Computed values

Mo2Se3Te [P3m1] / LAK (remark: doubtful: it includes the strain energy of another functional's geometry) / heat of formation -0.52 eV per atom
Ag8Al3Ga3 [Pm], ordered Pm structure with 42% unlike-atom pairs / PBEsol / N(E) within ~0.4 eV of EF 0.285 states/eV per atom / energy per atom referenced to the Pm-ordered phase with 67% unlike pairs -0.731 meV/atom
Ta2Co3Al [P4/mmm] / PBEsol (remark: without LO-TO splitting) / maximum zone-center phonon frequency (no LO-TO splitting) 349 cm⁻¹
AuAsSe [P2_1/m], pressurized to 6 GPa / PBEsol (remark: doubtful) / N(E) within ~0.2 eV of EF 0.335 states/eV per atom
Fe4MnPdPt4Ni2 [P4mm] / r²SCAN / N(E) within ~0.4 eV of EF 0.679 states/eV per atom / spin polarisation near the Fermi level -54.96 % / highest spin moment of any atom 3.900 μB
ErNiO3 [Pnma] / PBE+U (remark: 4f levels left out) / calculated Eg sampled on the k-grid (possibly larger than the full-zone gap, set to 0 when less than 0.1 eV) 0.00 eV
Ag2InGaO4 [P312] / HSE06 / calculated band-gap energy 1.81 eV
Os2BC3 [Fmm2] / PBEsol / softest optical mode frequency at q = 0 (negative if unstable) 107.6 cm⁻¹